Computed values

K2 Rb2 S1 Se1 in Pmn21, no. 31 / PBEsol / me* 0.28 m_0